DFT results

Task: estimate the r2SCAN+rVV10 with spin–orbit coupling result for C substituting for S beside an empty S site in the other S sublayer of an unsupported 2H-MoS2 monolayer (remark: such values missed their lab check).
Answer: (+1/0) donor level above the valence band -0.27 eV, (+1/0) donor level below the conduction band 2.00 eV, (+1/0) charge transition level relative to the vacuum level -6.39 eV, (0/-1) acceptor level above the valence band 1.51 eV, (0/-1) acceptor level below the conduction band 0.22 eV and (0/-1) charge transition level relative to the vacuum level -4.61 eV

Q: What does scalar-relativistic MP2 give for a single gas-phase pair of neutral Sc and Sb atoms (most stable electronic state found, E = 0 for the dissociated atoms) (remark: not checked against measurements)?
A: The interatomic potential energy U(r) at r = 0.6 Å is 1041.4 eV, the interatomic potential energy U(r) at r = 0.7 Å is 609.7 eV, the interatomic potential energy U(r) at r = 0.8 Å is 381.0 eV, the interatomic potential energy U(r) at r = 0.9 Å is 250.1 eV, the interatomic potential energy U(r) at r = 1 Å is 168.9 eV and the interatomic potential energy U(r) at r = 1.1 Å is 114.8 eV.

Q: What does BEEF-vdW on rescaled rev-vdW-DF2 geometries give for substitutional Cl at a site 4.4 Å below the Ir(111) surface (remark: the same calculation in rev-vdW-DF2 missed its lab check on pure metals)?
A: The E_f(Cl_Ir) vs. HCl(g) − 0.5 H2(g) and solid Ir is 5.07 eV.

Task: estimate the rev-vdW-DF2 result for CCHCH2CCCH2CHC adsorbed on Rh(211).
Answer: shortest C-Rh distance (adsorbate C, surface Rh) 1.99 Å and longest carbon-carbon bond length in the adsorbate 1.55 Å

Task: estimate the PBEsol on HSE06 geometries result for the vacancy–fluorine complex (v_Zn–F_O) in B4 ZnO (charge 0, spin 1/2, about C1 symmetry, nucleus: O with 4 Zn at 1.96 to 1.99 Å, 3.02 Å from the atom with the most spin).
Answer: isotropic ¹⁷O hyperfine constant A_iso -0.52 MHz, anisotropic ¹⁷O hyperfine coupling constant b (A∥ = a + 2b) -6.04 MHz, ¹⁷O NQCC -0.61 MHz and site spin magnetisation (Voronoi-cell integration) 0.035 electrons

Task: estimate the hybrid DFT (HSE06) result for the vacancy–vacancy complex (v_O–v_Hf) in ferroelectric orthorhombic HfO2 (charge -3, spin 1/2, on the O site with 3 Hf at a mean 2.10 Å, about C1 symmetry, nucleus: O with 3 Hf at 2.05 to 2.16 Å, 2.11 Å from the atom with the most spin) (remark: the electron may be partly the host's own).
Answer: ¹⁷O A-tensor eigenvalue of smallest magnitude -7.46 MHz, ¹⁷O HFC principal value A_ii (second largest in magnitude) -7.86 MHz, ¹⁷O A-tensor eigenvalue of largest magnitude -12.0 MHz and core contribution to the ¹⁷O Fermi contact term 0.49 MHz

Task: estimate the HSE06-D3(BJ)//r2SCAN+rVV10 with a ωB97M-V cluster correction result for the etch step (*N)2(*NH)SiF + PF5(g) → (*N)2SiF2···*NH(PF4) (PF5 adding across the Si-N back bond (to *NH)) on β-Si3N4(0001) slab capped with 6.0 NH2/nm² and 6.0 NH/nm² (supercell cross-section 1.50 nm²) (remark: r2SCAN+rVV10 missed its lab check on barriers; a higher saddle may lie on the way; other bonds change too; the saddle covers only a later part of the step; the saddle covers only part of the step).
Answer: reverse barrier 0.11 eV

Task: estimate the HSE06 on r2SCAN+rVV10 geometries result for zinc blende AlN co-doped with 25% Ca and 25% Si on the cation sites (fully relaxed, single Al24Ca12Si12N48 SQS) (remark: not checked against measurements).
Answer: energy above the wurtzite phase 121.5 meV per formula unit